Calculated properties

LC-ωPBE-D3(BJ)/SMD//B3LYP-D4 predicts that the aqueous cleavage of the Si-Cl bond of Si(OSiH3)(OH)2-Cl (a cluster model of SiO2 with leftover Cl) by HF (3 further explicit waters, etchant at 1 mol/L, associative path) (remark: this method missed its lab check) has a relative Gibbs energy of the pre-reactive complex (25 °C, separated reactants as zero) of 19.7 kJ/mol, a Gibbs free energy of the first transition state (Si-F bond formation and 2 H transfers) relative to the separated reactants at 25 °C of 45.2 kJ/mol, a relative Gibbs energy of the intermediate adduct (25 °C, separated reactants taken as zero) of 24.6 kJ/mol, a Gibbs free energy change ΔG on going from the separated reactants to the second TS (Si–Cl scission) at 25 °C of 27.3 kJ/mol and a Gibbs free energy of the product complex relative to the separated reactants at 25 °C of -23.2 kJ/mol.
optB88-vdW//rev-vdW-DF2 gives decomposition of adsorbed Al(CH3)2 to adsorbed Al(CH3) and adsorbed CH3 on the Ru(10-15) surface (remark: the same calculation in rev-vdW-DF2 missed its lab check) a forward activation barrier from the adsorbed reactant of 0.02 eV.